CdHgS2 [R3m], on the lattice of CdHgSe2 by DFT-HSE06 => computed E$_{g}$ 0.83 eV
HfVI$_{6}$ [C2/m, #12], +1.5% biaxial (0001) strain at constant perpendicular cell length by PBEsol+DMFT => largest local d moment surviving at long times in the paramagnet 2.992 μ_B, maximum equal-time d-shell moment 3.130 μ_B